Calculated properties

Q: What does PBEsol give for rutile TiO2 with 1 Sn for Ti in 8 formula units ((110) film at 0% biaxial strain, space group C2/m, the ideal rutile cell's axes a ≤ b) (remark: not checked against measurements)?
A: The unit-cell edge length a is 4.623 Å, the b lattice parameter is 4.623 Å, the unit-cell edge length c is 2.974 Å, the unit-cell volume per formula unit (V/Z) is 31.77 Å3 and the maximum deviation of the cell angles from 90° is 0.3 degrees.